Compound & Symmetry & Theory & Formation energy [eV/atom] & experiment \\
\hline
SnWO4 & Cmc2_1 & r²SCAN & -1.94 & SnWO4 (phase not stated): formation enthalpy = -1163 kJ/mol (298 K) \\
CaSiN2 & I-42d & HSE06 & -1.28 & - \\
NaZr2S4 & R-3m & r2SCAN+rVV10 & -1.78 & - \\
LaScHfO5 & C2/c & PBE & -3.41 & - \\
CsLiW3O9 & P-6m2 & r²SCAN & -2.34 & - \\
KCaAs & P-6m2 & HSEsol & -0.68 & - \\
CaMnO2 & Fd-3m & r2SCAN+U & -2.61 & - \\
TiCoH & Pmma & r²SCAN & -0.39 & - \\